First-principles data

BiLa3K4O8 in R-3m by r2SCAN shifted to the HSE06 gap -> E_onset (direct absorption, α = 1/μm) 4.59 eV, theoretical onset–gap separation (E_onset − E_gap) 0.29 eV, E_onset (direct absorption, α = 10/μm) 4.59 eV, direct-transition absorption coefficient α(589 nm) 0.00 per μm, ideal solar cell efficiency η (thickness L = 0.5 μm, direct absorption) 0.0 %
Bi3ScO6 in P21/c by r2SCAN shifted to the HSE06 gap + spin-orbit coupling -> E_onset (direct absorption, α = 1/μm) 3.26 eV, theoretical onset–gap separation (E_onset − E_gap) 0.29 eV, E_onset (direct absorption, α = 10/μm) 3.51 eV, direct-transition absorption coefficient α(589 nm) 0.00 per μm, ideal solar cell efficiency η (thickness L = 0.5 μm, direct absorption) 2.6 %
Cr2BiYO6 in R3 by r2SCAN+U shifted to the HSE06 gap -> E_onset (direct absorption, α = 1/μm) 3.78 eV, theoretical onset–gap separation (E_onset − E_gap) 0.30 eV, E_onset (direct absorption, α = 10/μm) 4.16 eV, direct-transition absorption coefficient α(589 nm) 0.00 per μm, ideal solar cell efficiency η (thickness L = 0.5 μm, direct absorption) 0.4 %
Ba3Sc2O5S in P4/mmm by r2SCAN shifted to the HSE06 gap -> E_onset (direct absorption, α = 1/μm) 4.41 eV, theoretical onset–gap separation (E_onset − E_gap) 0.58 eV, E_onset (direct absorption, α = 10/μm) 5.01 eV, direct-transition absorption coefficient α(589 nm) 0.00 per μm, ideal solar cell efficiency η (thickness L = 0.5 μm, direct absorption) 0.0 %
C11H19ClNNbOSi in P-1 by r2SCAN+rVV10 shifted to the HSE06 gap -> E_onset (direct absorption, α = 1/μm) 4.15 eV, theoretical onset–gap separation (E_onset − E_gap) 0.01 eV, E_onset (direct absorption, α = 10/μm) 4.94 eV, direct-transition absorption coefficient α(589 nm) 0.00 per μm, ideal solar cell efficiency η (thickness L = 0.5 μm, direct absorption) 0.0 %
C10H10N4 in P-1 by r2SCAN+rVV10 shifted to the HSE06 gap -> E_onset (direct absorption, α = 1/μm) 3.89 eV, theoretical onset–gap separation (E_onset − E_gap) 0.22 eV, E_onset (direct absorption, α = 10/μm) 4.36 eV, direct-transition absorption coefficient α(589 nm) 0.00 per μm, ideal solar cell efficiency η (thickness L = 0.5 μm, direct absorption) 0.2 %
C12H9CdN3O4 in P-1 by r2SCAN+rVV10 shifted to the HSE06 gap -> E_onset (direct absorption, α = 1/μm) 4.23 eV, theoretical onset–gap separation (E_onset − E_gap) 0.00 eV, E_onset (direct absorption, α = 10/μm) 4.25 eV, direct-transition absorption coefficient α(589 nm) 0.00 per μm, ideal solar cell efficiency η (thickness L = 0.5 μm, direct absorption) 0.0 %
Li2ZnCl4 in Pnma by r2SCAN shifted to the HSE06 gap -> E_onset (direct absorption, α = 1/μm) 6.31 eV, theoretical onset–gap separation (E_onset − E_gap) 0.03 eV, E_onset (direct absorption, α = 10/μm) 6.76 eV, direct-transition absorption coefficient α(589 nm) 0.00 per μm, ideal solar cell efficiency η (thickness L = 0.5 μm, direct absorption) 0.0 %
SrAlNbO5 in C2/c by r2SCAN shifted to the HSE06 gap -> E_onset (direct absorption, α = 1/μm) 4.94 eV, theoretical onset–gap separation (E_onset − E_gap) 0.21 eV, E_onset (direct absorption, α = 10/μm) 5.25 eV, direct-transition absorption coefficient α(589 nm) 0.00 per μm, ideal solar cell efficiency η (thickness L = 0.5 μm, direct absorption) 0.0 %
laurionite (PbOHCl) by r2SCAN shifted to the HSE06 gap -> E_onset (direct absorption, α = 1/μm) 4.52 eV, theoretical onset–gap separation (E_onset − E_gap) 0.08 eV, E_onset (direct absorption, α = 10/μm) 5.09 eV, direct-transition absorption coefficient α(589 nm) 0.00 per μm, ideal solar cell efficiency η (thickness L = 0.5 μm, direct absorption) 0.0 %
ScLi3I6 in C2 by r2SCAN+rVV10 shifted to the HSE06 gap -> E_onset (direct absorption, α = 1/μm) 3.49 eV, theoretical onset–gap separation (E_onset − E_gap) 0.13 eV, E_onset (direct absorption, α = 10/μm) 3.60 eV, direct-transition absorption coefficient α(589 nm) 0.00 per μm, ideal solar cell efficiency η (thickness L = 0.5 μm, direct absorption) 1.3 %
Mn2Tl3NaCl8 in P-3m1 by r2SCAN+U+rVV10 shifted to the HSE06 gap -> E_onset (direct absorption, α = 1/μm) 4.80 eV, theoretical onset–gap separation (E_onset − E_gap) 0.03 eV, E_onset (direct absorption, α = 10/μm) 5.42 eV, direct-transition absorption coefficient α(589 nm) 0.00 per μm, ideal solar cell efficiency η (thickness L = 0.5 μm, direct absorption) 0.0 %
Ag3PuCl6 in R-3 by r2SCAN+rVV10 shifted to the HSE06 gap -> E_onset (direct absorption, α = 1/μm) 4.08 eV, theoretical onset–gap separation (E_onset − E_gap) 0.71 eV, E_onset (direct absorption, α = 10/μm) 4.96 eV, direct-transition absorption coefficient α(589 nm) 0.00 per μm, ideal solar cell efficiency η (thickness L = 0.5 μm, direct absorption) 0.6 %
Co5Te4O12Br2 in C2/c by r2SCAN+U+rVV10 shifted to the HSE06 gap -> E_onset (direct absorption, α = 1/μm) 4.05 eV, theoretical onset–gap separation (E_onset − E_gap) 0.11 eV, E_onset (direct absorption, α = 10/μm) 4.44 eV, direct-transition absorption coefficient α(589 nm) 0.00 per μm, ideal solar cell efficiency η (thickness L = 0.5 μm, direct absorption) 0.0 %
NpCs4Cl7 in C2/m by r2SCAN+rVV10 shifted to the HSE06 gap -> E_onset (direct absorption, α = 1/μm) 4.64 eV, theoretical onset–gap separation (E_onset − E_gap) 0.87 eV, E_onset (direct absorption, α = 10/μm) 4.85 eV, direct-transition absorption coefficient α(589 nm) 0.00 per μm, ideal solar cell efficiency η (thickness L = 0.5 μm, direct absorption) 0.0 %
ZnTl2Br4 in P2_1/m by r2SCAN+rVV10 shifted to the HSE06 gap -> E_onset (direct absorption, α = 1/μm) 4.33 eV, theoretical onset–gap separation (E_onset − E_gap) 0.18 eV, E_onset (direct absorption, α = 10/μm) 4.67 eV, direct-transition absorption coefficient α(589 nm) 0.00 per μm, ideal solar cell efficiency η (thickness L = 0.5 μm, direct absorption) 0.0 %
TiNaCsBr6 in P312 by r2SCAN+rVV10 shifted to the HSE06 gap -> E_onset (direct absorption, α = 1/μm) 2.97 eV, theoretical onset–gap separation (E_onset − E_gap) 0.02 eV, E_onset (direct absorption, α = 10/μm) 3.06 eV, direct-transition absorption coefficient α(589 nm) 0.00 per μm, ideal solar cell efficiency η (thickness L = 0.5 μm, direct absorption) 4.9 %
CaTlNaCl4 in Imma by r2SCAN shifted to the HSE06 gap + spin-orbit coupling -> E_onset (direct absorption, α = 1/μm) 4.99 eV, theoretical onset–gap separation (E_onset − E_gap) 0.16 eV, E_onset (direct absorption, α = 10/μm) 5.00 eV, direct-transition absorption coefficient α(589 nm) 0.00 per μm, ideal solar cell efficiency η (thickness L = 0.5 μm, direct absorption) 0.0 %
C24H34O14 in P-1 by r2SCAN+rVV10 shifted to the HSE06 gap -> E_onset (direct absorption, α = 1/μm) 5.04 eV, theoretical onset–gap separation (E_onset − E_gap) 0.03 eV, E_onset (direct absorption, α = 10/μm) 5.06 eV, direct-transition absorption coefficient α(589 nm) 0.00 per μm, ideal solar cell efficiency η (thickness L = 0.5 μm, direct absorption) 0.0 %
SrBaH2Cl2 in P4mm by r2SCAN shifted to the HSE06 gap -> E_onset (direct absorption, α = 1/μm) 5.03 eV, theoretical onset–gap separation (E_onset − E_gap) 0.16 eV, E_onset (direct absorption, α = 10/μm) 5.94 eV, direct-transition absorption coefficient α(589 nm) 0.00 per μm, ideal solar cell efficiency η (thickness L = 0.5 μm, direct absorption) 0.0 %
C8H12N2O2 in P2_1/c by r2SCAN+rVV10 shifted to the HSE06 gap -> E_onset (direct absorption, α = 1/μm) 3.50 eV, theoretical onset–gap separation (E_onset − E_gap) 0.10 eV, E_onset (direct absorption, α = 10/μm) 3.50 eV, direct-transition absorption coefficient α(589 nm) 0.00 per μm, ideal solar cell efficiency η (thickness L = 0.5 μm, direct absorption) 1.2 %
CuK2P3S9 in P2_1/c by r2SCAN+rVV10 shifted to the HSE06 gap -> E_onset (direct absorption, α = 1/μm) 3.24 eV, theoretical onset–gap separation (E_onset − E_gap) 0.28 eV, E_onset (direct absorption, α = 10/μm) 4.02 eV, direct-transition absorption coefficient α(589 nm) 0.00 per μm, ideal solar cell efficiency η (thickness L = 0.5 μm, direct absorption) 2.6 %
RbKIn2Br4 in P2/m by r2SCAN+rVV10 shifted to the HSE06 gap -> E_onset (direct absorption, α = 1/μm) 3.61 eV, theoretical onset–gap separation (E_onset − E_gap) 0.34 eV, E_onset (direct absorption, α = 10/μm) 4.09 eV, direct-transition absorption coefficient α(589 nm) 0.00 per μm, ideal solar cell efficiency η (thickness L = 0.5 μm, direct absorption) 1.2 %
SrZnNi(PO4)2 in P-1 by r2SCAN+U shifted to the HSE06 gap -> E_onset (direct absorption, α = 1/μm) 5.62 eV, theoretical onset–gap separation (E_onset − E_gap) 0.13 eV, E_onset (direct absorption, α = 10/μm) 6.42 eV, direct-transition absorption coefficient α(589 nm) 0.00 per μm, ideal solar cell efficiency η (thickness L = 0.5 μm, direct absorption) 0.0 %
BaP2O6 in P2_12_12_1 by r2SCAN shifted to the HSE06 gap -> E_onset (direct absorption, α = 1/μm) 8.28 eV, theoretical onset–gap separation (E_onset − E_gap) 0.89 eV, E_onset (direct absorption, α = 10/μm) 9.01 eV, direct-transition absorption coefficient α(589 nm) 0.00 per μm, ideal solar cell efficiency η (thickness L = 0.5 μm, direct absorption) 0.0 %
K3Ca(CO3)(PO4) in P21/m by r2SCAN shifted to the HSE06 gap -> E_onset (direct absorption, α = 1/μm) 7.46 eV, theoretical onset–gap separation (E_onset − E_gap) 1.28 eV, E_onset (direct absorption, α = 10/μm) 8.35 eV, direct-transition absorption coefficient α(589 nm) 0.00 per μm, ideal solar cell efficiency η (thickness L = 0.5 μm, direct absorption) 0.0 %
ScCoTlCl6 in C2 by r2SCAN+U+rVV10 shifted to the HSE06 gap -> E_onset (direct absorption, α = 1/μm) 4.02 eV, theoretical onset–gap separation (E_onset − E_gap) 0.10 eV, E_onset (direct absorption, α = 10/μm) 4.68 eV, direct-transition absorption coefficient α(589 nm) 0.00 per μm, ideal solar cell efficiency η (thickness L = 0.5 μm, direct absorption) 0.0 %
Ni2Ra2RbF9 in R3m by r2SCAN+U shifted to the HSE06 gap -> E_onset (direct absorption, α = 1/μm) 6.42 eV, theoretical onset–gap separation (E_onset − E_gap) 0.06 eV, E_onset (direct absorption, α = 10/μm) 6.74 eV, direct-transition absorption coefficient α(589 nm) 0.00 per μm, ideal solar cell efficiency η (thickness L = 0.5 μm, direct absorption) 0.0 %
ZrF4·3H2O in P2_1/c by r2SCAN+rVV10 shifted to the HSE06 gap -> E_onset (direct absorption, α = 1/μm) 7.42 eV, theoretical onset–gap separation (E_onset − E_gap) 0.01 eV, E_onset (direct absorption, α = 10/μm) 7.85 eV, direct-transition absorption coefficient α(589 nm) 0.00 per μm, ideal solar cell efficiency η (thickness L = 0.5 μm, direct absorption) 0.0 %
Ti4Sr3BaO12 in I4mm by r2SCAN shifted to the HSE06 gap -> E_onset (direct absorption, α = 1/μm) 3.81 eV, theoretical onset–gap separation (E_onset − E_gap) 0.47 eV, E_onset (direct absorption, α = 10/μm) 4.16 eV, direct-transition absorption coefficient α(589 nm) 0.00 per μm, ideal solar cell efficiency η (thickness L = 0.5 μm, direct absorption) 0.2 %
Cu2CaCs2Cl6 in C2/m by r2SCAN+rVV10 shifted to the HSE06 gap -> E_onset (direct absorption, α = 1/μm) 4.47 eV, theoretical onset–gap separation (E_onset − E_gap) 0.14 eV, E_onset (direct absorption, α = 10/μm) 5.12 eV, direct-transition absorption coefficient α(589 nm) 0.00 per μm, ideal solar cell efficiency η (thickness L = 0.5 μm, direct absorption) 0.0 %
GdAgW2O8 in C2/m by r2SCAN shifted to the HSE06 gap -> E_onset (direct absorption, α = 1/μm) 4.70 eV, theoretical onset–gap separation (E_onset − E_gap) 0.21 eV, E_onset (direct absorption, α = 10/μm) 5.17 eV, direct-transition absorption coefficient α(589 nm) 0.00 per μm, ideal solar cell efficiency η (thickness L = 0.5 μm, direct absorption) 0.0 %